DFT results

compound  symmetry  system  functional  remark  result
monoclinic RhPtNiAl3  C2  Au-on-Ni substitution, 1 of 4 replaced  DFT-PBEsol  -  lattice parameter along the a axis 4.268 Å; b lattice parameter 12.82 Å; c-axis lattice parameter 2.951 Å; average distance from the dopant site to its 8 nearest neighbors 2.660 Å; volume change per atom 2.498 %
monoclinic CoPtCu5  Cm  -  DFT-PBEsol  -  lattice parameter along the a axis 10.95 Å; b lattice parameter 2.611 Å; c-axis lattice parameter 6.227 Å; D_calc 11.44 g cm⁻³; mean NN distance 2.496 Å; lattice angle β of the conventional cell 111.2 deg
orthorhombic WMoSSe3  Pmn2_1  -  rVV10  -  lattice parameter along the a axis 3.318 Å; b lattice parameter 5.746 Å; c-axis lattice parameter 13.01 Å
H2FeO2  -  Mn substituting for Fe in a sheet, 1 in 7  DFT-r2SCAN  doubtful: the cells may differ in a second way, such as a distortion that only some of them made, so their differences needn't come from the stated change  lattice parameter along the a axis 3.092 Å; thickness d from the bottommost to the topmost atom 4.951 Å; average distance from the dopant site to its 6 nearest neighbors 2.162 Å; areal strain based on area per atom -8.266 %
tetragonal CaZnO2  P-4m2  Sn-on-Zn substitution, 1 of 8 replaced  DFT-PBEsol  -  lattice parameter along the a axis 3.841 Å; c-axis lattice parameter 3.667 Å; average distance from the dopant site to its 4 nearest neighbors 2.220 Å; volume change per atom 4.815 %
orthorhombic TiVO4  Pmn2_1  -  DFT-PBEsol  -  lattice parameter along the a axis 3.712 Å; b lattice parameter 5.891 Å; c-axis lattice parameter 8.784 Å; D_calc 2.815 g cm⁻³; mean NN distance 1.793 Å; separation of the closest pair of atoms 1.701 Å
tetragonal Sr2HfZrO6  I4/m  -  DFT-PBEsol  -  lattice parameter along the a axis 5.726 Å; c-axis lattice parameter 8.291 Å; D_calc 6.609 g cm⁻³; mean NN distance 2.173 Å; separation of the closest pair of atoms 2.063 Å
As  -  Sb on a lattice site in a sheet, 1 of 32 replaced  DFT-PBEsol  doubtful: the cells may differ in a second way, such as a distortion that only some of them made, so their differences needn't come from the stated change  lattice parameter along the a axis 3.742 Å; b lattice parameter 4.296 Å; thickness d from the bottommost to the topmost atom 2.927 Å; areal strain based on area per atom -1.782 %
rhombohedral HfSiC2  R3m  -  DFT-PBEsol  -  lattice parameter along the a axis 3.289 Å; c-axis lattice parameter 16.73 Å
2H-AlN  -  Ge-on-Al substitution, 1 of 18 replaced  DFT-r2SCAN  -  lattice parameter along the a axis 3.112 Å; c-axis lattice parameter 5.034 Å; average distance from the dopant site to its 4 nearest neighbors 2.037 Å; volume change per atom 1.661 %
alpha-Al2O3  R-3c  Zr-on-Al substitution, 1 of 16 replaced  DFT-PBE  -  lattice parameter along the a axis 4.872 Å; c-axis lattice parameter 13.24 Å; average distance from the dopant site to its 6 nearest neighbors 2.141 Å; volume change per atom 3.447 %
hexagonal MoP  P6_3/mmc  S-on-P substitution, dopant: S, 25%  DFT-PBEsol  -  lattice parameter along the a axis 3.208 Å; c-axis lattice parameter 12.71 Å; average distance from the dopant site to its 6 nearest neighbors 2.439 Å; volume change per atom 0.020 %
rhombohedral GeSb2Te4  R-3m  Ga-on-Ge substitution, 1 of 4 replaced  DFT-PBEsol  -  lattice parameter along the a axis 4.246 Å; c-axis lattice parameter 38.70 Å; average distance from the dopant site to its 6 nearest neighbors 2.904 Å; volume change per atom -0.337 %
rhombohedral Hf4ZrC5  R-3m  -  DFT-PBE  -  lattice parameter along the a axis 3.295 Å; c-axis lattice parameter 40.35 Å
triclinic SnGeS3Se  P1  Br-on-S substitution (site 1 of 3), 1 of 18 replaced  DFT-r2SCAN  -  lattice parameter along the a axis 5.980 Å; b lattice parameter 5.950 Å; c-axis lattice parameter 6.295 Å; average distance from the dopant site to its 2 nearest neighbors 2.732 Å; volume change per atom 2.203 %
Hf2SSe3  Pm  Te substituting for Se (site 1 of 3), 1 in 12  r2SCAN+D3(BJ)  -  lattice parameter along the a axis 6.212 Å; b lattice parameter 3.726 Å; c-axis lattice parameter 6.452 Å; average distance from the dopant site to its 3 nearest neighbors 2.869 Å; volume change per atom 1.942 %